Simulation summary

Pt3Pd5Si4 (P3m1) was studied in DFT (r2SCAN), where its D(E) averaged from about 0.4 eV below to about 0.4 eV above EF equals 0.256 states/eV per atom.
ordered Sc2Se1.5Te1.5 (Pm) was studied in DFT (PBE), where its D(E) averaged from about 0.4 eV below to about 0.4 eV above EF equals 0.118 states/eV per atom.
Within DFT-LDA, TiWAlC (P-3m1) is found to have a D(E) averaged from about 0.4 eV below to about 0.4 eV above EF of 0.373 states/eV per atom.
Within DFT (PBEsol), FeCuMn4O8 (F-43m) (remark: not the ground state) is found to have a D(E) averaged from about 0.4 eV below to about 0.4 eV above EF of 0.565 states/eV per atom, a spin polarization P close to the Fermi level of -93.41 % and a largest on-site spin moment of 3.311 μ_B.
Within LAK, HfZrNbN3 (P-3m1) (biaxially strained by +3% in the (0001) plane) is found to have a D(E) averaged from about 0.4 eV below to about 0.4 eV above EF of 0.348 states/eV per atom.
Within DFT (PBE), Zr3Nb2WN6 (Cmmm) is found to have a D(E) averaged from about 0.4 eV below to about 0.4 eV above EF of 0.455 states/eV per atom.
CuNi4GaSe8 (F-43m) (biaxially strained by +0.75% in the (110) plane) was studied in DFT (PBE), where its D(E) averaged from about 0.4 eV below to about 0.4 eV above EF equals 0.588 states/eV per atom.
IrCu3Al8 (C222) (biaxially strained by +3% in the (001) plane) was studied in DFT (r2SCAN), where its D(E) averaged from about 0.4 eV below to about 0.4 eV above EF equals 0.392 states/eV per atom and its mean in-plane stress (negative in compression) equals 5.146 GPa.